Within r²SCAN, the (111) facet of MgPt3 (space group Pm-3m, No. 221) (11.3 Å slab) is found to have a DOS within ~0.2 eV of E_F of 0.872 states/eV per atom. The (11-20) surface of KTlCl2 (space group R3m) (10.8 Å film) was studied in HSE06, where its electron affinity χ equals 1.5 eV. A neutral Cs interstitial in CsSrF3 (space group P4/mbm) (30-atom cell) was studied in r²SCAN (remark: doubtful: the moment doesn't fit the electron count, so bands are partly filled on this k-mesh), where its net spin magnetisation per cell equals 0.889 Bohr magnetons and its max. atomic spin moment m_s equals 0.114 Bohr magnetons. Within PBEsol, the (110) facet of VMn5Ga4 (space group P4/mmm, No. 123) (4.0 Å slab) (remark: doubtful) is found to have a surface energy γ of 1.8 J m-2. A neutral Se-on-Pb antisite (site 3 of 4) in Pb4S3Se (space group Cmmm) (32-atom cell) was studied in HSE06, where its calculated maximum gap around the Fermi energy equals 0.879 eV and its calculated ε(lowest unoccupied) − ε(highest occupied) equals 0.879 eV. Within PBEsol, a slab cut parallel to the (10-10) plane of TiCu2 (thickness t ≈ 7 Å) is found to have a DOS within ~0.2 eV of E_F of 1.027 states/eV per atom. SrCa3Hf4O12 (space group Pm) was studied in optB88-vdW, where its calculated maximum gap around the Fermi energy equals 4.493 eV and its calculated ε(lowest unoccupied) − ε(highest occupied) equals 4.493 eV. Ru substituting for Tc in TcCl3 (space group R-3m) (1 in 6) was studied in PBEsol, where its net spin magnetisation per cell equals 1 Bohr magnetons and its max. atomic spin moment m_s equals 0.392 Bohr magnetons. Within HSE06, the (110) facet of Zn3Al (space group P4/mmm, No. 123) (11.8 Å slab) is found to have a work function φ of 4.4 eV. Within optPBE-vdW, the (10-10) facet of MgYPd4Sn2 (space group R-3m, No. 166) (4.0 Å slab) is found to have a work function φ of 3.7 eV. The neutral Mg vacancy in Mg2Y2Cu (space group C2/c, No. 15) (supercell size: 30 atoms) was studied in LDA, where its DOS within ~0.4 eV of E_F equals 0.887 states/eV per atom. Within HSE06, the (100) facet of Lu2TlF7 (space group Cmmm, No. 65) (10.3 Å slab) is found to have a VBM depth below vacuum of 8.5 eV.